formula  space group  functional  result
Ta2MoMn  Pmma  r²SCAN  mean Bader charge (Ta) 0.65 e; mean Bader charge (Mo) -0.62 e; mean Bader charge (Mn) -0.68 e
CsNa₃Sr₄Cl₁₂  #204  r2SCAN+rVV10  mean Bader basin volume (Cs) 38.5 Å³; mean Bader basin volume (Na) 10.6 Å³; mean Bader basin volume (Sr) 18.4 Å³; mean Bader basin volume (Cl) 37.6 Å³
Rb₂TcBr₆  #225  r2SCAN+rVV10  largest spin moment within a sphere 2.20 μB
Mg2Cr2O7  C2/m  r2SCAN+U  effective density of valence states at 300 K 2.6e+20 per cm³; distance to the next valence band of its spin 0.00 eV; distance to the valence top of the other spin 1.31 eV
C₂H₃InO₅  #122  r2SCAN+rVV10  bulk modulus 39 GPa
MgIn₂Sn₅  #44  r²SCAN  calculated band gap with spin-orbit coupling 0.00 eV
CsNp3O9  P6/mmm  r²SCAN  electron density of states mass 4.5 m_e; effective density of conduction states at 300 K 2.4e+20 per cm³; distance to the next conduction band of its spin 0.01 eV; hole mass 19 m_e; hole density of states mass 9.7 m_e; effective density of valence states at 300 K 7.5e+20 per cm³
SrAg₅Al₂  #71  r²SCAN  formation energy -0.1 eV/atom
C₁₄H₁₀CoN₆O₄  #9  HSE06  calculated least direct gap 4.09 eV
InSbTe₃  #160  r2SCAN+rVV10  mean Bader charge (In) 0.87 e; mean Bader charge (Sb) 0.60 e; mean Bader charge (Te) -0.49 e
CrCoAs₂  #164  r²SCAN  colour CIELAB (L*) 72; colour CIELAB (a*) 0.00; colour CIELAB (b*) 4; colour CIELAB (C*) 4
Li₄Sr₃As₂P₂  #71  r²SCAN  hole mass (along b) 0.22 m_e; hole mass (along a) 0.34 m_e; hole mass (along c) 1.9 m_e
Ba5Ga2Sn5  C2/m  r²SCAN  plasma frequency 2.48 eV; rms Fermi velocity 4.90 ×10⁵ m/s; resistivity times mean free path 41.3 ×10⁻¹⁶ Ω m²; lowest plasma frequency 1.25 eV; highest plasma frequency 3.88 eV; resistivity times mean free path along best axis 18.4 ×10⁻¹⁶ Ω m²
ThZrF₈  #14  r²SCAN  mean Bader basin volume (Th) 16.1 Å³; mean Bader basin volume (Zr) 9.7 Å³; mean Bader basin volume (F) 14.3 Å³
BaMg₂Ag₄  #139  r²SCAN  elastic constant (C11) 90.5 GPa; elastic constant (C12) 45.2 GPa; elastic constant (C13) 27.8 GPa; elastic constant (C33) 89.9 GPa; elastic constant (C44) 18.6 GPa; elastic constant (C66) 14.8 GPa
Cu₂NiTeO₆  #24  r2SCAN+U  electron mass (along a) 5.9 m_e; electron mass (along c) 6.2 m_e; electron mass (along b) 6.2 m_e
K₂Al(IO₃)₆  #148  r²SCAN  electrons per atom (filled shells, K 3p) 6.0; band centre from the Fermi level (filled shells, K 3p) -10.83 eV; electrons per atom (filled shells, Al 3p) 0.7; band centre from the Fermi level (filled shells, Al 3p) -4.85 eV; electrons per atom (filled shells, I 5p) 2.2; band centre from the Fermi level (filled shells, I 5p) -5.11 eV
La₃O₂Se₂  #12  r²SCAN  magnetisation 0.052 T; spin polarisation at Fermi level 43 %
Ni₂PdO₄  #65  r2SCAN+U shifted to the HSE06 gap  refractive index at 589 nm (along a) 2.42; refractive index at 589 nm (along b) 2.51; refractive index at 589 nm (along c) 2.68
Cs₅KF₆  #12  r²SCAN  field gradient Vzz (K) -0.18 ×10²¹ V/m²; field gradient's asymmetry (K) 0.76; quadrupole coupling size (K) 0.262 MHz; highest NQR line (K) 0.143 MHz
Pt₂SnO₆  #12  r2SCAN+rVV10  elastic constant (C44) 69.3 GPa; elastic constant (C55) 86.2 GPa; elastic constant (C66) 86.6 GPa; elastic constant (C15) 78.9 GPa; elastic constant (C25) 28.3 GPa; elastic constant (C35) 76.3 GPa
AcMg₄In₂  #166  r²SCAN  states at the Fermi level 0.34 per eV per atom
Sr5Cu  Cm  r²SCAN  density 2.93 g/cm³
ZrNiPtZn  I-4m2  r²SCAN  formation energy -0.7 eV/atom
Y₂Pt₄AlSi₃  #115  r²SCAN  states at Fermi level with spin-orbit coupling 0.47 per eV per atom; cohesive energy with spin-orbit coupling 5.82 eV/atom
Y₆Zn₂In  #71  r²SCAN  unscreened plasma energy of free electrons 1.58 eV; least unscreened plasma energy over polarisations 1.26 eV; lowest plasmon 12.41 eV; plasmonic quality −ε1/ε2 at 633 nm 0.46; sunlight absorbed by an opaque piece 43 %; daylight through a 10 nm film 37 %
BiCoF₅  #15  r2SCAN+U  nearest neighbours (Co–F) 1.98 Å; nearest neighbours (Bi–F) 2.22 Å
Pd₃PtAu₁₂  #123  r²SCAN  states at the Fermi level 0.35 per eV per atom
YbGa5  I4/mmm  r²SCAN  absorption of a small sphere in water (400 to 700 nm) 9.5 μm²/μm³; absorption of a small sphere in water (700 to 1350 nm) 3.7 μm²/μm³
NiP (nickel monophosphide)  #36  r²SCAN  electrons per atom (filled shells, Ni 3d) 8.8; band centre from the Fermi level (filled shells, Ni 3d) -2.96 eV; electrons per atom (filled shells, P 3p) 3.6; band centre from the Fermi level (filled shells, P 3p) -5.16 eV
HfPt₆Cu  #123  r²SCAN  volume 15 Å³/atom
HfCoRhCu  #47  r²SCAN  electrons per atom (filled shells, Cu 3d) 9.6; band centre from the Fermi level (filled shells, Cu 3d) -3.48 eV